DFT results

Crystal	Theory	Remark	Relative total energy (R3m phase taken as zero) [meV per atom]
B1 SiC	r²SCAN+D3(BJ)	doubtful: it includes the strain energy of another functional's geometry	795.3